{"formula": "Dy₄Sb₃Se", "sg": "Cmmm", "xc": "RPBE", "remark": "+0.57 eV on another face", "DFT (RPBE) adsorption energy for N* [eV]": 0.29}
{"formula": "Pu3InN", "sg": "Pm-3m", "case": "(111) surface", "xc": "RPBE", "DFT (RPBE) adsorption energy for N* [eV]": -1.26}
{"formula": "Sr3MgSn3", "sg": "C2/m", "case": "(20-1) surface", "xc": "RPBE", "DFT (RPBE) adsorption energy for N* [eV]": 0.65}
{"formula": "(1 1 2)-oriented SrMg₆In₂ surface", "sg": "P4/mmm", "xc": "RPBE", "DFT (RPBE) adsorption energy for N* [eV]": -0.34}
{"formula": "(1 1 1)-oriented Ba₂Zn₃Si surface", "sg": "Fmmm", "xc": "RPBE", "DFT (RPBE) adsorption energy for N* [eV]": -0.08}
{"formula": "(101̄0)-oriented Sc₆CoBi₂ surface", "sg": "P6̄2m", "xc": "RPBE", "DFT (RPBE) adsorption energy for N* [eV]": -2.79}
{"formula": "(0001)-oriented HoNbB₄ surface", "sg": "P6/mmm", "xc": "RPBE", "DFT (RPBE) adsorption energy for N* [eV]": -0.27}
{"formula": "(4 1 0)-oriented ScRh₄Si₂ surface", "sg": "Pnma", "xc": "RPBE", "DFT (RPBE) adsorption energy for N* [eV]": -0.14}